Simulation summary

We ran r2SCAN meta-GGA on a substitutional Ir impurity at the Co site (next to 12 Co) in Co7Ni in Fm-3m (3.57% Ir-doped) and found that its electronic density of states near the Fermi level (within about 0.4 eV) is 0.858 states/eV per atom, its spin polarization ratio near the Fermi energy is -69.28 %, its net magnetic moment of the simulation cell (spin only) is 54.06 μ_B and its largest local spin magnetic moment μ_spin is 1.983 μ_B.